First-principles data

## rhombohedral WLa₆O₁₂ [R3̄]
HSE06 with spin-orbit coupling where it matters, over all directions results
electron band mass: 17.89 m0

## tetragonal GaCu₂BSe₄ [I4̄]
r²SCAN, without spin-orbit coupling, over all directions results
electron band mass: 0.15 m0

## stannite CdAg₂GeSe₄ [I4̄2m]
r²SCAN+rVV10, without spin-orbit coupling, over all directions results
electron band mass: 0.07 m0

## wurtzite-kesterite ZnAg₂SiS₄
r²SCAN, without spin-orbit coupling, over all directions results
electron band mass: 0.24 m0

## perovskite ZnNaF₃
r²SCAN+rVV10 results
electron band mass: 0.50 m0

## monoclinic CdMg₅O₆ [C2/m]
r²SCAN, without spin-orbit coupling, over all directions results
electron band mass: 0.35 m0

## rhombohedral CdTiB₂O₆ [R3̄]
HSE06 with spin-orbit coupling where it matters, over all directions results
electron band mass: 3.04 m0

## orthorhombic Al₂ZnGeN₄ [Pmn2₁]
r2SCAN results
electron band mass: 0.27 m0

## tetragonal In₂Ba₃O₆ [I4/mmm]
HSE06 with spin-orbit coupling where it matters, over all directions results
electron band mass: 0.39 m0

## cubic WZr₃N₆ [Ia3̄]
r²SCAN, without spin-orbit coupling, over all directions results
electron band mass: 0.77 m0

## orthorhombic VTaO₅ [Pnma]
HSE06 with spin-orbit coupling where it matters, over all directions results
electron band mass: 0.73 m0

## cubic ZnMg₃S₄ [P4̄3m]
r²SCAN, without spin-orbit coupling, over all directions results
electron band mass: 0.27 m0

## enargite-type Cu₃PS₄
r2SCAN results
electron band mass: 0.78 m0

## tetragonal Zn₄CdO₅ [I4̄m2]
r²SCAN, without spin-orbit coupling, over all directions results
electron band mass: 0.16 m0

## alpha-USrO₄
HSE06 with spin-orbit coupling where it matters, over all directions results
electron band mass: 6.97 m0

## Sr2Cu2CoO2S2 [I4/mmm]
r²SCAN+rVV10 results
electron band mass: 0.91 m0

## Cu2ZnGeSe2S2 [Pmn21]
r2SCAN results
electron band mass: 0.17 m0

## tetragonal Li₁₀SiP₂S₁₂ [P4₂mc]
r2SCAN results
electron band mass: 0.59 m0

## Ho3GaO6 [Cmc21]
HSE06 with spin-orbit coupling where it matters, over all directions results
remark: without spin-orbit coupling
electron band mass: 0.44 m0

## rhombohedral InScO₃ [R3c]
HSE06 with spin-orbit coupling where it matters, over all directions results
electron band mass: 0.40 m0

## InGaN2 [Pmc21]
HSE06 with spin-orbit coupling where it matters, over all directions results
electron band mass: 0.15 m0

## tetragonal GaCd₂CuTe₄ [I4̄], carriers: electrons
HSE06 with spin-orbit coupling where it matters, over all directions results
electron band mass: 0.10 m0

## CuAl3As2Se2 [P-4m2]
r²SCAN+rVV10 results
electron band mass: 0.44 m0

## orthorhombic AlSnO₄B [Pnma]
HSE06 with spin-orbit coupling where it matters, over all directions results
electron band mass: 1.31 m0